DFT results

a free-standing (100) film of 6 cation layers cut from polar orthorhombic (Pca21) ZrO2 (polar axis c, with 3 H2O taken up on each face per 26 Å² cell) was studied in r2SCAN+rVV10 (remark: not checked against measurements; some molecules are loosely bound and turn easily; sensitive to the arrangement of H), where its mean Bader charge of H2O bound to no cations (at the face with the higher vacuum level) equals -0.02 e.
Within r2SCAN+rVV10, a free-standing (100) film of 6 cation layers cut from antipolar orthorhombic (Pbca) Hf0.5Zr0.5O2 (indexed on a 10.0 × 5.2 × 5.1 Å cell, Hf and Zr in alternate planes, with 4 H2O taken up on each face per 27 Å² cell) (remark: not checked against measurements) is found to have a ⟨q_Bader⟩ of surface H2O not bound to cations of 0.00 e.
Within r2SCAN+rVV10, a free-standing (101) film of 12 cation layers cut from polar orthorhombic (Pca21) HfO2 (polar axis c, with 3 H2O taken up on each face and 1 × (H⁺ taken off on the positive face and H⁺ added on the negative face) per 36 Å² cell) (remark: not checked against measurements) is found to have a mean Bader charge of H2O bound to no cations (at the polarization's negative face) of -0.02 e, an average bond length of H2O coordinated to 1 cation on the negatively polarized surface of 2.23 Å and an average Bader charge qB of H2O attached to 1 cation on the negatively polarised face of 0.01 e.